| Crystal | Symmetry | Theory | Lowest optical phonon at the zone centre (negative if imaginary) [cm⁻¹] |
|---|---|---|---|
| MoRuSi | I4mm | PET-OMat-S (machine-learned potential) | 169.7 |
| Na2MgTiTe4 | P2/m | r2SCAN meta-GGA | -112.5 |